- gaseous GeH4, name: germane: binary-encounter-Bethe (BEB) theory on G0W0 levels//ωB97X-D3(BJ) (remark: this method missed its lab check) peak total electron-impact ionisation cross-section 5.30 Å²
- gaseous ZnH(SiMe3), name: hydrido(trimethylsilyl)zinc: binary-encounter-Bethe (BEB) theory on G0W0 levels//ωB97X-D3(BJ) (remark: this method missed its lab check) peak total electron-impact ionisation cross-section 17.1 Å²